monoclinic Fe2Pd4Se3S in Cm; PBEsol; mean distance from Se to its 7 nearest neighbours: 2.560 Å; mean distance from S to its 7 nearest neighbours: 2.492 Å